Computed values

| Crystal | Case | Theory | Al-O bond length of the newly formed bond in the product [Å] | H-O bond length of the newly formed bond in the product [Å] |
|---|---|---|---|---|
| hydroxylated α-Al2O3(0001), with 15.3 bridging OH per nm² | reaction (O)2AlEt* + H2O → (O)2Al(OH)* + C2H6 (co-reactant's ligand exchange; following O-H* + AlEt3 → O-AlEt2* + C2H6 and then O-H* + O-AlEt2* → (O)2AlEt* + C2H6; the grafted Al is bonded to two O and one OH of the surface), 1.37 nm² cell | r2SCAN+rVV10 | 1.73 | 0.97 |